First-principles data

6-atom Co cluster on the bare ZrN(100) surface, unreacted adsorbed state by RPBE (remark: the same calculation in r2SCAN+rVV10 missed its lab check; the flat form isn't level) -> energy of the heaped or upright form less the flat-lying form -0.76 eV
a 6-atom Rh cluster on α-cristobalite SiO2(101) with 2.4 OSiMe3 and 2.4 OH per nm², unreacted with the surface by rev-vdW-DF2 (remark: the same calculation in r2SCAN+rVV10 missed its lab check; may include a change of the surface itself; an atom lies within the surface; the flat form isn't level) -> energy of the heaped or upright form less the flat-lying form -1.55 eV